Relaxed structures from a DFT study of these cases, among others:
- a parallel bilayer of GaSe-type AlSe on GaSe in AbbA BccB stacking; sites lettered from the bottom, anions in capitals, strained to a common lattice
- a parallel bilayer of GaSe-type AlSe on GaSe in AbbA CaaC stacking; sites lettered from the bottom, anions in capitals, strained to a common lattice
- a parallel bilayer of GaSe-type AlSe on GaSe midway between AbbA BccB and AbbA CaaC stacking; sites lettered from the bottom, anions in capitals, strained to a common lattice
- a parallel bilayer of GaSe-type AlSe on GaSe in AbbA AbbA stacking; sites lettered from the bottom, anions in capitals, strained to a common lattice
- a parallel bilayer of GaSe-type AlSe on GaSe sliding from AbbA BccB to AbbA CaaC stacking; sites lettered from the bottom, anions in capitals, strained to a common lattice
- a parallel bilayer of GaSe-type AlSe on GaSe with its upper layer shifted 1/6 of the cell's long diagonal from AbbA AbbA stacking; sites lettered from the bottom, anions in capitals, strained to a common lattice
- a parallel bilayer of GaSe-type AlSe on GaSe with its upper layer shifted 5/12 of the cell's long diagonal from AbbA AbbA stacking; sites lettered from the bottom, anions in capitals, strained to a common lattice
- a parallel bilayer of GaSe-type AlSe on GaSe with its upper layer shifted 7/12 of the cell's long diagonal from AbbA AbbA stacking; sites lettered from the bottom, anions in capitals, strained to a common lattice

They can include metastable forms, forms that only their symmetry keeps from distorting, and reference structures, such as a clean host or a free molecule. Many lattices were held, and may come from another functional.

A free-standing sheet (2 Ga and 2 Se atoms), relaxed in r2SCAN+rVV10:
4
Lattice="3.2442 -1.873 0 3.2442 1.873 0 0 0 19" pbc="T T F"
Se 0 0 7.119
Ga 2.163 0 8.284
Ga 2.163 0 10.716
Se 0 0 11.881

A free-standing sheet (2 Al, 2 Ga and 4 Se atoms), relaxed in r2SCAN+rVV10:
8
Lattice="3.2442 -1.873 0 3.2442 1.873 0 0 0 27" pbc="T T F"
Se 0 0 6.7
Ga 2.163 0 7.865
Ga 2.163 0 10.297
Se 0 0 11.463
Se 0 0 15.434
Al 2.163 0 16.579
Al 2.163 0 19.155
Se 0 0 20.299

A free-standing sheet (2 Al, 2 Ga and 4 Se atoms), relaxed in r2SCAN+rVV10 with the layers' lateral shift held:
8
Lattice="3.2442 -1.873 0 3.2442 1.873 0 0 0 27" pbc="T T F"
Se 0.009 0 6.837
Ga 2.172 0 8.002
Ga 2.156 0 10.435
Se 6.477 0 11.6
Se 1.095 0 15.297
Al 3.254 0 16.441
Al 3.233 0 19.018
Se 1.069 0 20.162

A free-standing sheet (2 Al, 2 Ga and 4 Se atoms), relaxed in r2SCAN+rVV10:
8
Lattice="3.2442 -1.873 0 3.2442 1.873 0 0 0 27" pbc="T T F"
Se 0 0 7.015
Ga 2.163 0 8.18
Ga 2.163 0 10.612
Se 0 0 11.777
Se 2.163 0 15.12
Al 4.326 0 16.264
Al 4.326 0 18.84
Se 2.163 0 19.984

A free-standing sheet (2 Al, 2 Ga and 4 Se atoms), relaxed in r2SCAN+rVV10 with the layers' lateral shift held:
8
Lattice="3.2442 -1.873 0 3.2442 1.873 0 0 0 27" pbc="T T F"
Se 6.484 0 6.985
Ga 2.159 0 8.15
Ga 2.167 0 10.582
Se 0.004 0 11.747
Se 2.698 0 15.15
Al 4.863 0 16.294
Al 4.87 0 18.87
Se 2.708 0 20.014

A free-standing sheet (2 Al, 2 Ga and 4 Se atoms), relaxed in r2SCAN+rVV10 with the layers' lateral shift held:
8
Lattice="3.2442 -1.873 0 3.2442 1.873 0 0 0 27" pbc="T T F"
Se 6.487 0 6.958
Ga 2.162 0 8.123
Ga 2.165 0 10.555
Se 0 0 11.721
Se 3.245 0 15.176
Al 5.409 0 16.321
Al 5.406 0 18.897
Se 3.243 0 20.041

A free-standing sheet (2 Al, 2 Ga and 4 Se atoms), relaxed in r2SCAN+rVV10 with the layers' lateral shift held:
8
Lattice="3.2442 -1.873 0 3.2442 1.873 0 0 0 27" pbc="T T F"
Se 0.003 0 6.985
Ga 2.165 0 8.15
Ga 2.162 0 10.582
Se 6.484 0 11.747
Se 3.791 0 15.15
Al 5.953 0 16.294
Al 5.942 0 18.87
Se 3.779 0 20.014

A free-standing sheet (2 Al, 2 Ga and 4 Se atoms), relaxed in r2SCAN+rVV10:
8
Lattice="3.2442 -1.873 0 3.2442 1.873 0 0 0 27" pbc="T T F"
Se 0 0 7.016
Ga 2.163 0 8.18
Ga 2.163 0 10.613
Se 0 0 11.777
Se 4.326 0 15.119
Al 0 0 16.263
Al 0 0 18.84
Se 4.326 0 19.984

A free-standing sheet (2 Al, 2 Ga and 4 Se atoms), relaxed in r2SCAN+rVV10 with the layers' lateral shift held:
8
Lattice="3.2442 -1.873 0 3.2442 1.873 0 0 0 27" pbc="T T F"
Se 6.48 0 6.837
Ga 2.155 0 8.002
Ga 2.168 0 10.435
Se 0.01 0 11.601
Se 5.393 0 15.297
Al 1.071 0 16.441
Al 1.094 0 19.017
Se 5.42 0 20.161

A free-standing sheet (2 Al and 2 Se atoms), relaxed in rev-vdW-DF2:
4
Lattice="3.2637 -1.8843 0 3.2637 1.8843 0 0 0 19" pbc="T T F"
Se 0 0 7.046
Al 2.176 0 8.21
Al 2.176 0 10.79
Se 0 0 11.954

A free-standing sheet (2 Al, 2 Ga and 4 Se atoms), relaxed in rev-vdW-DF2:
8
Lattice="3.2637 -1.8843 0 3.2637 1.8843 0 0 0 27" pbc="T T F"
Se 0 0 6.696
Ga 2.176 0 7.885
Ga 2.176 0 10.335
Se 0 0 11.527
Se 0 0 15.393
Al 2.176 0 16.559
Al 2.176 0 19.138
Se 0 0 20.303

A free-standing sheet (2 Al, 2 Ga and 4 Se atoms), relaxed in rev-vdW-DF2 with the layers' lateral shift held:
8
Lattice="3.2637 -1.8843 0 3.2637 1.8843 0 0 0 27" pbc="T T F"
Se 0.014 0 6.827
Ga 2.189 0 8.016
Ga 2.164 0 10.466
Se 6.512 0 11.657
Se 1.104 0 15.262
Al 3.275 0 16.429
Al 3.25 0 19.007
Se 1.074 0 20.172

A free-standing sheet (2 Al, 2 Ga and 4 Se atoms), relaxed in rev-vdW-DF2:
8
Lattice="3.2637 -1.8843 0 3.2637 1.8843 0 0 0 27" pbc="T T F"
Se 0 0 7.007
Ga 2.176 0 8.196
Ga 2.176 0 10.646
Se 0 0 11.837
Se 2.176 0 15.083
Al 4.352 0 16.249
Al 4.352 0 18.828
Se 2.176 0 19.992

A free-standing sheet (2 Al, 2 Ga and 4 Se atoms), relaxed in rev-vdW-DF2 with the layers' lateral shift held:
8
Lattice="3.2637 -1.8843 0 3.2637 1.8843 0 0 0 27" pbc="T T F"
Se 6.52 0 6.975
Ga 2.168 0 8.163
Ga 2.183 0 10.614
Se 0.007 0 11.805
Se 2.714 0 15.115
Al 4.892 0 16.281
Al 4.9 0 18.86
Se 2.725 0 20.024

A free-standing sheet (2 Al, 2 Ga and 4 Se atoms), relaxed in rev-vdW-DF2 with the layers' lateral shift held:
8
Lattice="3.2637 -1.8843 0 3.2637 1.8843 0 0 0 27" pbc="T T F"
Se 6.525 0 6.949
Ga 2.173 0 8.138
Ga 2.179 0 10.588
Se 0.001 0 11.779
Se 3.265 0 15.141
Al 5.442 0 16.307
Al 5.438 0 18.886
Se 3.262 0 20.05

A free-standing sheet (2 Al, 2 Ga and 4 Se atoms), relaxed in rev-vdW-DF2 with the layers' lateral shift held:
8
Lattice="3.2637 -1.8843 0 3.2637 1.8843 0 0 0 27" pbc="T T F"
Se 0.004 0 6.977
Ga 2.18 0 8.165
Ga 2.174 0 10.616
Se 6.522 0 11.806
Se 3.815 0 15.113
Al 5.99 0 16.279
Al 5.976 0 18.858
Se 3.801 0 20.022

A free-standing sheet (2 Al, 2 Ga and 4 Se atoms), relaxed in rev-vdW-DF2:
8
Lattice="3.2637 -1.8843 0 3.2637 1.8843 0 0 0 27" pbc="T T F"
Se 0 0 7.009
Ga 2.176 0 8.198
Ga 2.176 0 10.648
Se 0 0 11.839
Se 4.352 0 15.08
Al 0 0 16.247
Al 0 0 18.825
Se 4.352 0 19.99

A free-standing sheet (2 Al, 2 Ga and 4 Se atoms), relaxed in rev-vdW-DF2 with the layers' lateral shift held:
8
Lattice="3.2637 -1.8843 0 3.2637 1.8843 0 0 0 27" pbc="T T F"
Se 6.515 0 6.827
Ga 2.164 0 8.016
Ga 2.185 0 10.466
Se 0.015 0 11.658
Se 5.423 0 15.262
Al 1.075 0 16.429
Al 1.103 0 19.007
Se 5.455 0 20.172

A free-standing sheet (2 Al and 2 Se atoms), relaxed in optB86b-vdW:
4
Lattice="3.2574 -1.8807 0 3.2574 1.8807 0 0 0 19" pbc="T T F"
Se 0 0 7.042
Al 2.172 0 8.211
Al 2.172 0 10.789
Se 0 0 11.958

A free-standing sheet (2 Al, 2 Ga and 4 Se atoms), relaxed in optB86b-vdW:
8
Lattice="3.2574 -1.8807 0 3.2574 1.8807 0 0 0 27" pbc="T T F"
Se 0 0 6.697
Ga 2.172 0 7.887
Ga 2.172 0 10.333
Se 0 0 11.527
Se 0 0 15.385
Al 2.172 0 16.555
Al 2.172 0 19.133
Se 0 0 20.302

A free-standing sheet (2 Al, 2 Ga and 4 Se atoms), relaxed in optB86b-vdW with the layers' lateral shift held:
8
Lattice="3.2574 -1.8807 0 3.2574 1.8807 0 0 0 27" pbc="T T F"
Se 0.014 0 6.825
Ga 2.185 0 8.016
Ga 2.16 0 10.462
Se 6.499 0 11.655
Se 1.102 0 15.256
Al 3.27 0 16.427
Al 3.243 0 19.005
Se 1.071 0 20.174

A free-standing sheet (2 Al, 2 Ga and 4 Se atoms), relaxed in optB86b-vdW:
8
Lattice="3.2574 -1.8807 0 3.2574 1.8807 0 0 0 27" pbc="T T F"
Se 0 0 7.002
Ga 2.172 0 8.193
Ga 2.172 0 10.639
Se 0 0 11.831
Se 2.172 0 15.08
Al 4.343 0 16.25
Al 4.343 0 18.828
Se 2.172 0 19.997

A free-standing sheet (2 Al, 2 Ga and 4 Se atoms), relaxed in optB86b-vdW with the layers' lateral shift held:
8
Lattice="3.2574 -1.8807 0 3.2574 1.8807 0 0 0 27" pbc="T T F"
Se 6.508 0 6.97
Ga 2.165 0 8.161
Ga 2.178 0 10.607
Se 0.007 0 11.799
Se 2.709 0 15.112
Al 4.883 0 16.282
Al 4.891 0 18.86
Se 2.719 0 20.029

A free-standing sheet (2 Al, 2 Ga and 4 Se atoms), relaxed in optB86b-vdW with the layers' lateral shift held:
8
Lattice="3.2574 -1.8807 0 3.2574 1.8807 0 0 0 27" pbc="T T F"
Se 6.513 0 6.945
Ga 2.169 0 8.136
Ga 2.175 0 10.582
Se 0.001 0 11.774
Se 3.259 0 15.136
Al 5.431 0 16.307
Al 5.427 0 18.885
Se 3.256 0 20.054

A free-standing sheet (2 Al, 2 Ga and 4 Se atoms), relaxed in optB86b-vdW with the layers' lateral shift held:
8
Lattice="3.2574 -1.8807 0 3.2574 1.8807 0 0 0 27" pbc="T T F"
Se 0.004 0 6.972
Ga 2.175 0 8.162
Ga 2.17 0 10.609
Se 6.509 0 11.8
Se 3.808 0 15.11
Al 5.979 0 16.28
Al 5.965 0 18.858
Se 3.793 0 20.027

A free-standing sheet (2 Al, 2 Ga and 4 Se atoms), relaxed in optB86b-vdW:
8
Lattice="3.2574 -1.8807 0 3.2574 1.8807 0 0 0 27" pbc="T T F"
Se 0 0 7.004
Ga 2.172 0 8.195
Ga 2.172 0 10.641
Se 0 0 11.833
Se 4.343 0 15.077
Al 0 0 16.248
Al 0 0 18.826
Se 4.343 0 19.995

A free-standing sheet (2 Al, 2 Ga and 4 Se atoms), relaxed in optB86b-vdW with the layers' lateral shift held:
8
Lattice="3.2574 -1.8807 0 3.2574 1.8807 0 0 0 27" pbc="T T F"
Se 6.502 0 6.825
Ga 2.16 0 8.016
Ga 2.181 0 10.462
Se 0.015 0 11.655
Se 5.412 0 15.256
Al 1.072 0 16.427
Al 1.101 0 19.005
Se 5.445 0 20.174

A free-standing sheet (2 Al and 2 Se atoms), relaxed in LDA:
4
Lattice="3.2052 -1.8505 0 3.2052 1.8505 0 0 0 19" pbc="T T F"
Se 0 0 7.055
Al 2.137 0 8.22
Al 2.137 0 10.78
Se 0 0 11.945

A free-standing sheet (2 Al, 2 Ga and 4 Se atoms), relaxed in LDA:
8
Lattice="3.2052 -1.8505 0 3.2052 1.8505 0 0 0 27" pbc="T T F"
Se 0 0 6.764
Ga 2.137 0 7.934
Ga 2.137 0 10.337
Se 0 0 11.51
Se 0 0 15.344
Al 2.137 0 16.51
Al 2.137 0 19.071
Se 0 0 20.235

A free-standing sheet (2 Al, 2 Ga and 4 Se atoms), relaxed in LDA with the layers' lateral shift held:
8
Lattice="3.2052 -1.8505 0 3.2052 1.8505 0 0 0 27" pbc="T T F"
Se 0.008 0 6.9
Ga 2.145 0 8.069
Ga 2.13 0 10.473
Se 6.401 0 11.645
Se 1.079 0 15.208
Al 3.213 0 16.375
Al 3.196 0 18.935
Se 1.059 0 20.1

A free-standing sheet (2 Al, 2 Ga and 4 Se atoms), relaxed in LDA:
8
Lattice="3.2052 -1.8505 0 3.2052 1.8505 0 0 0 27" pbc="T T F"
Se 0 0 7.108
Ga 2.137 0 8.278
Ga 2.137 0 10.682
Se 0 0 11.854
Se 2.137 0 14.999
Al 4.274 0 16.166
Al 4.274 0 18.727
Se 2.137 0 19.892

A free-standing sheet (2 Al, 2 Ga and 4 Se atoms), relaxed in LDA with the layers' lateral shift held:
8
Lattice="3.2052 -1.8505 0 3.2052 1.8505 0 0 0 27" pbc="T T F"
Se 6.405 0 7.076
Ga 2.131 0 8.245
Ga 2.142 0 10.649
Se 0.006 0 11.821
Se 2.666 0 15.032
Al 4.805 0 16.199
Al 4.812 0 18.76
Se 2.675 0 19.924

A free-standing sheet (2 Al, 2 Ga and 4 Se atoms), relaxed in LDA with the layers' lateral shift held:
8
Lattice="3.2052 -1.8505 0 3.2052 1.8505 0 0 0 27" pbc="T T F"
Se 6.409 0 7.046
Ga 2.135 0 8.216
Ga 2.14 0 10.619
Se 0.001 0 11.792
Se 3.207 0 15.062
Al 5.345 0 16.228
Al 5.34 0 18.789
Se 3.203 0 19.954

A free-standing sheet (2 Al, 2 Ga and 4 Se atoms), relaxed in LDA with the layers' lateral shift held:
8
Lattice="3.2052 -1.8505 0 3.2052 1.8505 0 0 0 27" pbc="T T F"
Se 0.003 0 7.077
Ga 2.139 0 8.247
Ga 2.135 0 10.651
Se 6.407 0 11.823
Se 3.747 0 15.03
Al 5.883 0 16.197
Al 5.869 0 18.758
Se 3.732 0 19.923

A free-standing sheet (2 Al, 2 Ga and 4 Se atoms), relaxed in LDA:
8
Lattice="3.2052 -1.8505 0 3.2052 1.8505 0 0 0 27" pbc="T T F"
Se 0 0 7.113
Ga 2.137 0 8.283
Ga 2.137 0 10.687
Se 0 0 11.858
Se 4.274 0 14.994
Al 0 0 16.161
Al 0 0 18.722
Se 4.274 0 19.887

A free-standing sheet (2 Al, 2 Ga and 4 Se atoms), relaxed in LDA with the layers' lateral shift held:
8
Lattice="3.2052 -1.8505 0 3.2052 1.8505 0 0 0 27" pbc="T T F"
Se 6.404 0 6.901
Ga 2.13 0 8.07
Ga 2.142 0 10.474
Se 0.008 0 11.646
Se 5.33 0 15.207
Al 1.059 0 16.374
Al 1.079 0 18.934
Se 5.353 0 20.099

A free-standing sheet (2 Al, 2 Ga and 4 Se atoms), relaxed in r2SCAN+rVV10 with the layers' lateral shift held:
8
Lattice="3.2442 -1.873 0 3.2442 1.873 0 0 0 27" pbc="T T F"
Se 3.243 1.863 6.909
Ga 2.161 -0.009 8.074
Ga 2.164 0.007 10.506
Se 3.245 -1.861 11.672
Se 3.245 0.453 15.226
Al 5.408 0.457 16.371
Al 5.406 0.481 18.947
Se 3.243 0.482 20.091
